hybrid DFT (HSE06) run on tetragonal Hf₃Al₂ [P4₂/mnm, tetragonal], (100)-oriented surface, 7.5 Å thick layer finished: vacuum work function = 3.81 eV
r2SCAN+SOC run on La3NTeSe [P21/m], (010) surface, 6.3 Å film finished: vacuum work function = 2.68 eV
PBEsol+DMFT run on PdWP2 [P63/mmc] finished: largest persistent d-electron local moment in the paramagnet = 0.020 μB, largest instantaneous d-shell magnetic moment = 0.814 μB
DFT (PBEsol) run on monoclinic Y₄N₂S₂Se [C2/m, monoclinic] finished: frequency of the lowest Γ-point optical mode (negative values denote imaginary frequencies) = 102.7 1/cm
DFT (r2SCAN) run on rhombohedral Y₃Ag₃SnSe₈ [R-3m, rhombohedral], Cd substituting for Ag (Cd_{Ag}), substituted fraction x = 1/6 finished: substitutional energy = -0.91 eV
DFT (LDA) run on monoclinic Y₄SiAsS₂ [P2/m, monoclinic], Sn substituting for Si (Sn_{Si}), substituted fraction x = 1/4 (remark: doubtful: it includes the strain energy of another functional's geometry) finished: substitutional energy = 0.58 eV
DFT (PBEsol) run on L12 Pt₃Ag [Pm-3m, cubic], Re substituting for Ag (Re_{Ag}), substituted fraction x = 1/8 finished: substitutional energy = -0.76 eV
DFT (PBEsol) run on InGaSb2 [P3m1] finished: G_VRH = 23.87 GPa, aggregate Young's modulus Y (VRH) = 61.04 GPa, elastic modulus C11 = 79.35 GPa, elastic modulus C12 = 31.63 GPa, elastic modulus C13 = 23.70 GPa, elastic modulus C33 = 97.63 GPa
HISS run on orthorhombic Au₇Zn₂Ga₂ [Imm2, orthorhombic], (010)-oriented surface, 6.2 Å thick layer (remark: doubtful: it includes the strain energy of another functional's geometry) finished: specific surface energy = 0.67 J m⁻²
hybrid DFT (HSE06) run on orthorhombic Sr₂AuGe₃ [Fmmm, orthorhombic], neutral vacancy on the Ge sublattice (V_{Ge}) (site 2 of 2), 24-site supercell finished: DOS near EF (about ±0.4 eV) = 0.242 states/eV per atom
optB88-vdW run on HfZrBi [I4mm] finished: DOS near EF (about ±0.4 eV) = 0.750 states/eV per atom
hybrid DFT (HSE06) run on triclinic ZrCu₂Zn₁₀ [P-1, triclinic], Mg substituting for Zn (Mg_{Zn}) (10-fold site), substituted fraction x = 1/20 finished: substitutional energy = 0.48 eV
hybrid DFT (HSE06) run on orthorhombic ScZr₂In₃ [Cmmm, orthorhombic], (010)-oriented surface, 13.3 Å thick layer finished: DOS near EF (about ±0.2 eV) = 0.870 states/eV per atom
DFT (r2SCAN) run on orthorhombic YNiCu [Pmma, orthorhombic], (100)-oriented surface, 10.0 Å thick layer finished: average nearest-neighbour interatomic distance = 2.493 Å, separation of the film's two opposite outermost atomic planes = 8.141 Å, shortest interatomic distance = 2.282 Å
DFT (PBEsol) run on CaVO₃, (100) thin film, ~8 Å thick finished: DOS near EF (about ±0.2 eV) = 0.290 states/eV per atom, spin polarisation in the vicinity of the Fermi level = 44.50 %, highest spin magnetic moment among all atomic sites = 0.869 μB
HISS run on monoclinic SrSbS₂I [P2₁/m, monoclinic], (010)-oriented surface, 7.9 Å thick layer finished: theoretical minimum vertical band gap = 2.922 eV
rev-vdW-DF2 run on orthorhombic HgSe [Pnma, orthorhombic] (remark: doubtful: the gap is so narrow that the bands may be inverted) finished: hole effective mass (harmonic mean over directions) = 0.118 mₑ [observed: HgSe (zinc blende, F-43m): hole mass = 0.78 m_e (single value)]
DFT (LDA) run on trigonal BaMg₂FeH₈ [P-3m1, trigonal] finished: ΔHf = -0.57 eV/atom
hybrid DFT (HSE06) run on Ga7AlP4As4 [R3m], Cd substituting for Ga (site 2 of 7), 4.76% Cd finished: theoretical largest energy gap near the Fermi level = 1.490 eV, theoretical E_gap (HOMO-LUMO) = 0.000 eV
DFT (LDA) run on Mg2CdN2 [I4/mmm], (110) surface, 4.4 Å film finished: conduction band minimum below the vacuum level = 3.79 eV
PET-OMAD-S (machine-learned potential) run on tetragonal Zr₂Ti₃VC₆ [P4/mmm, tetragonal], Ta substituting for Ti (Ta_{Ti}) (site 2 of 2), substituted fraction x = 1/12 finished: substitutional energy = -0.35 eV
PET-OMat-S (machine-learned potential) run on tetragonal Sr₄Mn₃ReSi₄ [I-42m, tetragonal] finished: incompressibility = 47 GPa
DFT (LDA) run on hexagonal Sc₃PtZn₃Si₂ [P-62m, hexagonal] (remark: doubtful: it includes the strain energy of another functional's geometry) finished: ΔHf = -0.79 eV/atom
HSE06+D3(BJ) run on monoclinic CoC₄N₂H₈O₄ [C2/m, monoclinic] finished: theoretical largest energy gap near the Fermi level = 3.414 eV, theoretical E_gap (HOMO-LUMO) = 3.414 eV, highest spin magnetic moment among all atomic sites = 2.708 μB
DFT (PBEsol) run on tetragonal ordered PbS₀.₈Se₀.₂ [I4/m, tetragonal], As substituting for Se (As_{Se}), substituted fraction x = 1/4 finished: theoretical E_gap (HOMO-LUMO) = 0.000 eV
hybrid DFT (HSE06) run on wurtzite AlN, Ge substituting for N (Ge_{N}), substituted fraction x = 1/24 finished: theoretical largest energy gap near the Fermi level = 2.407 eV, theoretical E_gap (HOMO-LUMO) = 0.717 eV, total spin moment ms of the cell = 1 μB, highest spin magnetic moment among all atomic sites = 0.327 μB [observed: undoped AlN (wurtzite, P63mc): band gap = 6.2 eV (300 K, direct)]
r2SCAN+rVV10 run on hexagonal Pd₃Ni₃Ge₂Si [P-62m, hexagonal], (10-10)-oriented surface, 10.7 Å thick layer finished: DOS near EF (about ±0.2 eV) = 0.404 states/eV per atom
DFT (r2SCAN) run on Pt12AgZn3 [P4/mmm], neutral Pt vacancy (site 4 of 5), 32-atom cell, from the pure elements finished: defect formation energy = 0.91 eV
DFT (r2SCAN) run on 6R-TaS₂, Hf substituting for Ta (Hf_{Ta}) (site 1 of 2), substituted fraction x = 1/8 (remark: doubtful: it includes the strain energy of another functional's geometry) finished: substitutional energy = -1.50 eV
MACE-MPA-0 (machine-learned potential) run on tetragonal Pt₈Ge [I4/mmm, tetragonal] finished: average volume per atom = 15.5 Å^3/atom
DFT (PBEsol) run on tetragonal ThFe₂Si₂ [I4/mmm, tetragonal], neutral native Fe interstitial (Feᵢ), 25-site supercell finished: DOS near EF (about ±0.4 eV) = 0.716 states/eV per atom
DFT (r2SCAN) run on hexagonal Hf₃C₂Sb [P6₃/mmc, hexagonal], neutral vacancy on the Hf sublattice (V_{Hf}) (3-fold site), 48-site supercell finished: mean radial shift ⟨Δr⟩ of the defect's first neighbours (negative if inward) = 0.106 Å, largest displacement magnitude among host-lattice atoms = 0.106 Å